{"formula": "MoH2Cp2 adsorbed on Si-terminated tetragonal MoSi2(112) precovered with 4.8 CH3 per nm²", "case": "surface cell area 1.65 nm²", "xc": "RPBE//rev-vdW-DF2", "remark": "a rough estimate, and no saddle", "adlayer penetration energy, referenced to the gas-phase molecule [eV]": 2.29}
{"formula": "AlN", "case": "Ga at the Al position complexed with a N vacancy, total magnetic moment 0 μB for q = -1 and 1 μB for q = -2, metastable configuration at q = -1", "xc": "HSE", "remark": "a lower electronic state was found; such values missed their lab check", "energy released on relaxing charge state -1 from the equilibrium geometry of charge state -2 to its own [eV]": 0.82, "Huang–Rhys factor in charge state -1, starting from the geometry of charge state -2": 23, "energy of the effective phonon mode at charge -1, 1D configuration coordinate for the -1/-2 transition [meV]": 28, "energy released on relaxing charge state -2 from the equilibrium geometry of charge state -1 to its own [eV]": 0.88, "Huang–Rhys factor in charge state -2, starting from the geometry of charge state -1": 22, "energy of the effective phonon mode at charge -2, 1D configuration coordinate for the -1/-2 transition [meV]": 35}
{"formula": "HfZrO4", "sg": "Pc", "case": "N on O's site next to Ta on Hf's site, polar orthorhombic phase, Hf and Zr in alternate (001) planes, charge +1, spin 1/2, on the O site with 2 Hf and 1 Zr at a mean 2.11 Å, about C1 symmetry, nucleus: N with 1 Ta at 2.00 Å, 1 Hf at 2.25 Å and 1 Zr at 2.28 Å, part of the defect and with the most spin", "xc": "r²SCAN on HSE06 geometries", "remark": "this charge is never the stable one", "C_Q(¹⁴N) [MHz]": 5.43, "spin-up minus spin-down electron count in the atom's Voronoi cell [electrons]": 0.807}
{"formula": "GaN", "case": "In at the Ga position complexed with Si at the Ga position, defect charge of +1", "xc": "r²SCAN", "remark": "such values missed their lab check, which had only other elements", "initial-state E_B(defective) − E_B(pristine) for Ga 2p, averaged over 2 atoms 3.5 Å from the defect center [eV]": 0.51, "initial-state E_B(defective) − E_B(pristine) for Ga 2p, averaged over 4 atoms 4.2 Å from the defect center [eV]": 0.51, "initial-state Ga 2p core-level binding energy shift relative to the pristine crystal for an atom 4.8 Å from the defect center [eV]": 0.46}
{"formula": "SiBrCl₃* → SiBrCl₂* + Cl* on Si-terminated HfSi(210) (b < c < a)", "xc": "rev-vdW-DF2", "remark": "this method missed its lab check", "E_a from the adsorbed reactant [eV]": 0.33, "saddle-point energy with respect to the gaseous reactant [eV]": -0.42}
{"formula": "ordered Mg₀.₅Zn₀.₅Se", "sg": "P-4m2", "case": "interstitial N atom, alloy with an ordered atomic arrangement", "xc": "HSE", "remark": "a lower state may be missing; this method missed its lab check on levels", "ZPL (h⁺ capture at q = -1) [eV]": 1.53, "d_FC (hole capture, initial charge state -1) [eV]": 0.69, "E_em (radiative h⁺ capture, initial charge -1) [eV]": 0.85, "FWHM at 300 K of the luminescence from hole capture by a centre of charge -1 [eV]": 0.49}
{"formula": "bilayer of BiTeBr (Te-Bi-Br from the bottom) in AbC AcB stacking", "case": "bottom-up stacking notation, uppercase anions", "xc": "HSE06 on r²SCAN+rVV10 geometries", "remark": "not checked against measurements", "VBM energy at 0.24 of the way from Γ to K, with the vacuum level above the slab set to zero [eV]": -7.009, "VBM weight on layer 1 from the bottom [%]": 4, "VBM weight on layer 2 from the bottom [%]": 96, "E_CBM(Γ) − E_vac (top side) [eV]": -5.564, "fraction of the CBM probability density in layer 1 from the bottom [%]": 94, "fraction of the CBM probability density in layer 2 from the bottom [%]": 6}
{"formula": "(Si, C)-codoped rock-salt Al₀.₇₅Sc₀.₂₅N with 8.33% of the cations replaced by Si and 8.33% of the anions by C", "case": "σ = 0, single SQS configuration, Al₃₂Sc₁₂Si₄C₄N₄₄", "xc": "r²SCAN+rVV10", "mean atomic charge of Al from Bader analysis [e]": 2.52, "mean atomic charge of Sc from Bader analysis [e]": 1.89, "mean atomic charge of Si from Bader analysis [e]": 2.98, "mean atomic charge of N from Bader analysis [e]": -2.35, "mean atomic charge of C from Bader analysis [e]": -2.93}
{"formula": "near-interfacial nitrogen vacancy in the HfO₂/GaN(0001) system", "case": "4.1 Å into the GaN from interface 1 (Ga-face (0001) GaN against HfO₂), site bonded to 4 Ga", "xc": "r²SCAN", "remark": "one site in one model; the same calculation in HSE06 missed its lab check", "+3/+1 trap level above the GaN valence band edge [eV]": 0.02}
{"formula": "the gas-phase oxidative addition Ir(hfac)(CO)2 + CH3OH → IrH(CH3O)(hfac)(CO)2", "case": "hfac: hexafluoroacetylacetonate", "xc": "ωB97X-D3(BJ)", "molar reaction entropy Δ_rS at T = 298 K and p = 1 bar [J/(mol K)]": -171.2, "ΣZPE(products) − ΣZPE(reactants) [kJ mol⁻¹]": 0.3}
{"formula": "gaseous WF4(OH)", "case": "name: tetrafluoro(hydroxo)tungsten", "xc": "G0W0@ωB97X-D3(BJ)//ωB97X-D3(BJ)", "remark": "not checked against measurements", "vertical ionization energy from occupied level 7 (counted from the HOMO, degenerate levels as one) [eV]": 15.1, "vertical ionization energy from occupied level 8 (counted from the HOMO, degenerate levels as one) [eV]": 15.4, "vertical ionization energy from occupied level 9 (counted from the HOMO, degenerate levels as one) [eV]": 15.8, "vertical ionization energy from occupied level 10 (counted from the HOMO, degenerate levels as one) [eV]": 16.5, "vertical ionization energy from occupied level 11 (counted from the HOMO, degenerate levels as one) [eV]": 16.9, "vertical ionization energy from occupied level 12 (counted from the HOMO, degenerate levels as one) [eV]": 17.4}
{"formula": "a-In-Zn-O (cation ratio In:Zn = 1:1)", "case": "O atom (bonded to 3 In and 1 Zn; 3.34 Å from the defect) at interstitial H (charge -1; as a hydroxyl; nearest metals Zn at 2.4 Å, Zn at 2.5 Å, Zn at 2.6 Å, Zn at 2.8 Å and In at 3.3 Å)", "xc": "r²SCAN", "remark": "not checked against measurements; a learned potential made the glass; it may ionize in a larger cell; metals trap two of the electrons, and in HSE06 such forms are almost never as stable as charge +1; without the cell's charged background, about 0.2 eV higher per unit of positive charge; with the core hole its sign may differ", "initial-state oxygen 1s core-electron binding energy minus its mean value in the film without defects [eV]": -0.20, "initial-state O 1s core-level binding energy shift relative to the same atom in the defect-free structure [eV]": -0.11}